| Compound | Space group | Case | Method | Remark | Result |
|---|---|---|---|---|---|
| cubic rhodium | Fm-3m | random substitution of rhodium by titanium, defect-to-lattice-site ratio 12.0:100 | DFT (PBEsol) | - | typical distance from Ti to the nearest Ti 2.90 Å; typical distance from Ti to the nearest Rh 2.59 Å; typical distance from Rh to the nearest Rh 2.64 Å |
| AlN(0001) at 3 F per 4 top-layer Al, in which 6.0 N atoms per nm² have each been replaced by 3 F | - | reaction N(surface) + 3 HF(g) → 3 F(surface) + NH3(g), surface area of 1.00 nm² per cell | RPBE//r2SCAN+rVV10 | not checked against measurements; a rebuilt layer, which a real surface needn't reach; the polar slab has an unscreened field | mean reaction energy (from zero up to this coverage) -3.21 eV; mean reaction energy (from 4.0 per nm² up to this coverage) -2.90 eV |
| unmodified MgO (100) surface | - | ordered monolayer of the thiol C10H5F17S (R-SH → RS* + H*, R = 1H,1H,2H,2H-perfluorodecyl, H* on a surface anion), Γ = 2.84 molecules nm⁻², 1/cell | BEEF-vdW on rev-vdW-DF2 geometries | this kind of calculation missed its lab check; such changes were mostly too negative; protons moved, so the layer isn't quite the equation's product | change in work function on coating (the step in the vacuum level, with no band bending) -0.16 eV |
| gas-phase reaction of MoOCl<sub>3</sub> with CH<sub>3</sub>CH(CH<sub>3</sub>)OH giving MoO(CH<sub>3</sub>CH(CH<sub>3</sub>)O)Cl<sub>2</sub> and HCl | - | - | transition-state theory with Eckart tunneling on PW6B95-D3(BJ)//ωB97X-D3(BJ) | the same calculation in ωB97M-V missed its lab check on rates; overstated, as the saddle lies below the reactants | log10 of the rate constant in cm³ molecule⁻¹ s⁻¹ (100 °C, high-pressure limit) -13.8; log10 of the rate constant in cm³ molecule⁻¹ s⁻¹ (200 °C, high-pressure limit) -14.3; log10 of the rate constant in cm³ molecule⁻¹ s⁻¹ (300 °C, high-pressure limit) -14.6; log10 of the rate constant in cm³ molecule⁻¹ s⁻¹ (400 °C, high-pressure limit) -14.7 |
| bilayer WSSe along the AbA BcB → AbA CaC sliding path (bottom layer Se-W-S, top layer S-W-Se, read upward) | - | P<sub>⊥</sub> = 8 GPa, sites bottom → top, anions uppercase | r2SCAN+rVV10 | not checked against measurements | energy of a shear domain wall (Frenkel-Kontorova model) 1.860 eV/nm; energy of a tensile domain wall (Frenkel-Kontorova model) 2.953 eV/nm; width of a tensile domain wall (Frenkel-Kontorova model) 3.55 nm |
| Ca/Nb co-doped zinc-blende GaN (33.3% Ca and 16.7% Nb, as fractions of cation sites) | - | 0 GPa, Ga<sub>24</sub>Ca<sub>16</sub>Nb<sub>8</sub>N<sub>48</sub> quasirandom supercell, single configuration | r2SCAN+rVV10 | - | mean Bader charge of Ga 1.59 e; mean Bader charge of Nb 2.28 e; mean Bader charge of Ca 1.45 e; mean Bader charge of N -1.66 e |
| the aqueous cleavage of the W-O bond of WO2(OH)-OWO2OH (a cluster model of WO3) by H2O2 (keeping its O-O bond) | - | 3 further explicit waters, etchant at 1 mol/L, a path on which the metal first binds the new group | ωB97M-V/SMD//B3LYP-D4 | this method missed its lab check; the metal has fewer neighbors than in many solids, so may react far more easily than its film; the metal may hold too few waters; ωB97M-V's barriers on metals are below measured ones; forms with a further bridge, which can be much lower, were left out | gas-phase electronic part of the Gibbs energy barrier at 25 °C 179.0 kJ/mol; continuum solvation part of the Gibbs energy barrier at 25 °C -114.8 kJ/mol; zero-point part of the Gibbs energy barrier at 25 °C -7.6 kJ/mol; thermal enthalpy part of the Gibbs energy barrier at 25 °C -3.2 kJ/mol; entropic (-TΔS) part of the Gibbs energy barrier at 25 °C 4.9 kJ/mol |
| Si–N bond cleavage in Si(CH<sub>3</sub>)(OH)<sub>2</sub>-NHSiH<sub>3</sub> (SiCN cluster model) by HF with HCl in aqueous solution | - | extra explicit H2O: 3, etchant: 1 mol/L, preassociated, mechanism: associative | ωB97M-V/SMD//B3LYP-D4 | this method missed its lab check; ωB97M-V's Si-N barriers are far below those from measured etch rates | Gibbs energy barrier at 25 °C (largest rise from the reactants or any minimum reached first) 23.2 kJ/mol; log10 of the Eyring rate per bond in s⁻¹ (25 °C, 1 mol/L of preassociated etchant) 8.7 |
| bare zinc-blende ZnS(110) | - | etch step *Zn + *SH + HBr(g) → *Zn-Br + H2S(g) (HBr turning SH into H2S; once the site has reacted with 1 HBr), 1.22 nm² cell | rev-vdW-DF2//r2SCAN+rVV10 | not checked against measurements; a higher saddle may lie on the way; a lower path may exist; the barrier may be largely the molecule's release from another site; the saddle may be that of another motion | activation barrier (from the adsorbed state) 0.86 eV; transition-state energy (relative to the separated reactants) 0.29 eV; reverse barrier (from the adsorbed products) 1.42 eV; overall barrier (largest rise from any state to a later one, desorption included) 0.91 eV |
| Na-doped ZnTe (F-43m, 6.25% of Zn sites substituted, 1.1×10²¹ cm⁻³) | - | periodic dopant array, charge state q = 0, cell fixed to the undoped r2SCAN+rVV10 lattice, no SOC | HSE06 on r2SCAN geometries | this method missed its lab check | rise of the absorption edge (undoped host with as many holes in rigid bands) 0.465 eV; optical effective mass (undoped host with as many holes in rigid bands) 0.533 m_e; unscreened plasma energy (undoped host with as many holes in rigid bands) 1.70 eV |
| amorphous In-Ga-Zn-O (In:Ga:Zn = 2:1:1) | - | O atom (neighbours Ga at 1.84 Å (which has 4 O), Zn at 1.88 Å (4 O), In at 2.23 Å (4 O); 3.18 Å from the defect) at an O vacancy holding one H (charge -1; as H on metal; the missing O was bonded to 2 In and 1 Ga; nearest metals In at 2.0 Å, In at 2.1 Å, Ga at 2.1 Å, Zn at 2.7 Å and Zn at 3.2 Å) | HSE06 ΔSCF on r2SCAN geometries | not checked against measurements; a learned potential made the glass; it may ionize in a larger cell; metals trap two of the electrons, and in HSE06 such forms are almost never as stable as charge +1; without the cell's charged background, about 0.2 eV higher per unit of positive charge | core-level O 1s binding-energy shift (relative to its element's mean in the defect-free film) -0.01 eV |
| rutile TiO<sub>2</sub> with 1 Ti replaced by Pb and 2 interstitial hydrogen in a supercell of 16 formula units | - | lowest-energy config. found, stress = 0, SG P1, ideal rutile axes, a ≤ b | DFT (PBEsol) | not checked against measurements; the rutile cell can't hold a distortion that may lower it; undoped rutile TiO2 comes out much too soft; includes local shifts around the defects | mean polar displacement of Ti along a 0.009 Å; mean polar displacement of Ti along b 0.038 Å; mean polar displacement of Ti along c 0.011 Å |
| vitreous Nb<sub>2</sub>O<sub>5</sub> | - | reaction Nb-O + H2 → Nb-H + H-O of one molecule with one Nb-O bond, at the barrier top, for one 3.99 Å bond chosen for a low TS, joining the attacked Nb (6 O neighbours) and the leaving O (2 Nb neighbours, at 55° and 167° to the bond) | r2SCAN+rVV10 | a learned potential made the glass; other bonds change too; reducing the cations instead may be far more favourable; the attacked bond doesn't fully break | Bader charge of the attacked Nb 2.78 e; Bader charge of the leaving O -1.08 e; Bader charge of the molecule's attacking H -0.39 e; Bader charge of the transferred H 0.44 e |
| formation of MoNI<sub>3</sub>* and H* from Mo(NH)I<sub>3</sub>* on the Mo/N-terminated β-Mo<sub>2</sub>N(001) slab | - | - | r2SCAN+rVV10//rev-vdW-DF2 | the same calculation in rev-vdW-DF2 missed its lab check; the program warned about an electronic state; further bonds break past the saddle | activation barrier from the adsorbed reactant 1.05 eV |
| Si<sub>0.5</sub>Ge<sub>0.5</sub>(100)-p(2×2) (clean, asymmetric-dimer model) | - | O atom (bonded to 2 O) of intact adsorbed O3, surface coverage 0.82 nm⁻² | r2SCAN+rVV10 | one random arrangement of the alloy; at best metastable, as a reacted form is lower | shortest bond length O-O 1.40 Å; longest bond length O-O 1.53 Å; height above the adsorbate-free surface's top heavy atom 1.6 Å |
| [In(CN)(H<sub>2</sub>O)<sub>5</sub>]2+ (solvent: water) | - | octahedral, singlet, ligand bound by 1 C; ligand, in any protonation state: cyanide | B3LYP-D4/C-PCM with no outer waters | - | highest harmonic wavenumber 3799 cm-1 |